Simulation summary

According to r²SCAN, SrPb3Cu2O6 (C2) has a density of 8.645 g/cm³, a mean distance to the nearest neighbour of 2.154 Å, a lattice constant a of 5.287 Å, a lattice constant b of 12.89 Å, a lattice constant c of 5.285 Å and a β of the conventional cell of 96.21 °.